First-principles data

Calculations on HBr-treated TiO2 anatase (101) (bare before treatment, 0.9 HBr/nm² adsorbed) (cell area 1.16 nm²) with r2SCAN+rVV10 yield a mean QTAIM (Bader) atomic charge in the starting surface, surface Ti subsequently bonded to 1 added Br of 2.29 e, an avg. Bader partial charge, surface Ti carrying 1 added Br, after modification of 2.29 e, a pre-modification average Ti–O back-bond distance (bonds that remain unbroken) at surface Ti sites that bind 1 added Br of 1.912 Å and an average length of the unbroken Ti–O back bonds after surface modification, for surface Ti atoms with 1 added Br attached of 1.983 Å.
With r2SCAN+rVV10, we obtain for W(110) + 3.5 O/nm² (adsorbed on the bare surface) (cell area 0.85 nm²) a mean QTAIM (Bader) atomic charge in the starting surface, surface W subsequently bonded to 1 added O of -0.07 e, an avg. Bader partial charge, surface W carrying 1 added O, after modification of 0.30 e, a mean W–W back-bond length before modification, for back bonds that stay intact, surface W bonded to 1 of the added O of 2.717 Å and an average length of the unbroken W–W back bonds after surface modification, for surface W atoms with 1 added O attached of 2.736 Å.
Calculations on fluorine-terminated rutile SnO2(110) (terminal F: 4.7 nm⁻², bridging F: 4.7 nm⁻²) after O → 2 F substitution at 3.1 sites/nm² (cell area 1.29 nm²) with r2SCAN+rVV10 (remark: a rebuilt layer, which a real surface needn't reach; sensitive to the slab's thickness) yield a mean QTAIM (Bader) atomic charge in the starting surface, surface Sn subsequently bonded to 1 added F of 2.66 e, an avg. Bader partial charge, surface Sn carrying 1 added F, after modification of 2.69 e, a pre-modification mean length of intact back-bonds to F and O at surface Sn sites that receive 1 added F of 2.064 Å and a modified-surface average length of uncleaved back bonds to fluorine and oxygen, for surface tin bound to 1 of the introduced fluorine atoms of 2.056 Å.
With r2SCAN+rVV10, we obtain for HCl-adsorbed bixbyite Y2O3(111) (9.3 HCl/nm², initially bare) (cell area 1.94 nm²) (remark: a rebuilt layer, which a real surface needn't reach) an average Bader atomic charge before the modification, for lifted surface Y bonded to 5 of the added Cl of 2.19 e, a Bader charge after modification (mean), lifted surface Y bonded to 5 added Cl of 2.18 e, an average pre-modification Y–O bond distance over the unbroken backbonds of lifted surface Y coordinated to 5 added Cl of 2.218 Å and a final mean length of the Y–O back bonds that survive modification, for surface Y lifted and bonded to 5 added Cl of 2.357 Å.
Calculations on hydroxylated β-Ga2O3(010), with 5.8 terminal OH and 5.8 bridging OH per nm², after adsorbing 1.5 HCl per nm² (1.37 nm² cell) with r2SCAN+rVV10 yield a mean QTAIM (Bader) atomic charge in the starting surface, surface O subsequently bonded to 1 added H of -1.27 e and an avg. Bader partial charge, surface O carrying 1 added H, after modification of -1.24 e.
Calculations on F-bearing a-HfO2 + 6.7 HF(ads)/nm² in a rearranged geometry (cell area 1.20 nm²) with r2SCAN+rVV10 (remark: a rebuilt layer, which a real surface needn't reach; one patch of a glass that a learned potential made) yield a mean QTAIM (Bader) atomic charge in the starting surface, surface O subsequently bonded to 1 added H of -1.34 e, an avg. Bader partial charge, surface O carrying 1 added H, after modification of -1.30 e, a pre-modification average O–Hf back-bond distance (bonds that remain unbroken) at surface O sites that bind 1 added H of 2.098 Å and an average length of the unbroken O–Hf back bonds after surface modification, for surface O atoms with 1 added H attached of 2.111 Å.
Calculations on initially bare Pt(111), after adsorbing 1.2 Br per nm² (0.80 nm² cell) with r2SCAN+rVV10 (remark: r2SCAN+rVV10's magnetism here may be an artefact) yield a mean QTAIM (Bader) atomic charge in the starting surface, surface Pt subsequently bonded to 1 added Br of -0.06 e, an avg. Bader partial charge, surface Pt carrying 1 added Br, after modification of 0.01 e, a mean Pt–Pt back-bond length before modification, for back bonds that stay intact, surface Pt bonded to 1 of the added Br of 2.782 Å and an average length of the unbroken Pt–Pt back bonds after surface modification, for surface Pt atoms with 1 added Br attached of 2.814 Å.
With r2SCAN+rVV10, we obtain for an initially bare α-Al2O3(0001) slab carrying 15.3 adsorbed HCl per nm² (cell area 1.37 nm²) (remark: a rebuilt layer, which a real surface needn't reach) a mean QTAIM (Bader) atomic charge in the starting surface, surface Al subsequently bonded to 1 added Cl of 2.60 e, an avg. Bader partial charge, surface Al carrying 1 added Cl, after modification of 2.58 e, a pre-modification average Al–O back-bond distance (bonds that remain unbroken) at surface Al sites that bind 1 added Cl of 1.916 Å and an average length of the unbroken Al–O back bonds after surface modification, for surface Al atoms with 1 added Cl attached of 1.838 Å.